r²SCAN+rVV10 predicts that tetragonal BeCdGe2As4(103) surface [#121] has a surface energy per unit area of 0.92 J/m^2.
r2SCAN gives the (010) surface of YZn11Al [Imm2] a surface energy per unit area of 1.09 J/m^2.
r²SCAN+rVV10 gives rhombohedral TlYSe2(0001) surface [#166] (remark: may be polar) a surface energy per unit area of 0.85 J/m^2.
r2SCAN gives orthorhombic Co5Al6(101) surface [#71] a surface energy per unit area of 2.30 J/m^2.